orthorhombic Cu4In3Sn (space group Pmm2) by PBE → average DOS within approximately ±0.4 eV of the Fermi level 0.333 states/eV per atom
cubic Fe3Ge(111) (space group Pm-3m), 4.2 Å film by LDA (remark: doubtful: it includes the strain energy of another functional's geometry) → surface energy 2.08 J/m^2
monoclinic Ga4Al3Sb7 (space group Cm) by PBEsol → calculated largest energy gap near the Fermi level 0.552 eV, calculated HOMO-LUMO gap 0.552 eV
triclinic InAlO3 (space group P1), neutral In_Al defect (4-fold site), 30-atom cell by r2SCAN → mean outward relaxation of the nearest neighbours around the defect 0.236 Å, largest host-atom relaxation distance 0.266 Å
rhombohedral ordered Ga0.5Al0.5N(11-20) (space group R-3m), 8.8 Å film by LDA → CBM depth below vacuum 4.48 eV
cubic PdCd3(111) (space group Pm-3m), 4.8 Å film by PET-MAD-S 1.6 (machine-learned potential) → surface energy 0.73 J/m^2
monoclinic BaSeS(010) (space group Cc), 7.4 Å film by PET-OMat-S (machine-learned potential) → surface energy 0.51 J/m^2
Ca2CuO2Br2, Se substituting for Br in a sheet, 1 in 8 by PBEsol → average DOS within approximately ±0.4 eV of the Fermi level 0.184 states/eV per atom